With ωB97M(2) with measured sublimation enthalpies and rev-vdW-DF2's formation energy of the solid, we obtain for the reaction TaF5(g) + 13/4 SiH2Cl2(g) → TaSi2(s) + 5/4 SiF4(g) + 13/2 HCl(g) (remark: the same calculation in ωB97M-V missed its lab check) a ΔH(298 K) of reaction of 1.88 eV.
Calculations on the overall deposition reaction Co(CH2CHCH2)(CO)3(g) + 6 H2O(g) → Co(s) + 3 CO2(g) + 3 CO(g) + 17/2 H2(g) with ωB97M(2) with measured sublimation enthalpies (remark: the same calculation in ωB97M-V missed its lab check) yield a ΔH(298 K) of reaction of 5.90 eV.
With ωB97M-V with measured sublimation enthalpies, we obtain for the reaction W(C6H6)2(g) + 6 H2O2(g) → W(s) + C6H6(g) + 6 CO2(g) + 9 H2(g) (remark: this method missed its lab check) a ΔH(298 K) of reaction of -19.25 eV.
With ωB97M-V with measured sublimation enthalpies, we obtain for the reaction Ni(CH2CHCH2)2(g) + 17 O3(g) → Ni(s) + 6 CO2(g) + 17 O2(g) + 5 H2O(g) (remark: this method missed its lab check) a ΔH(298 K) of reaction of -71.01 eV.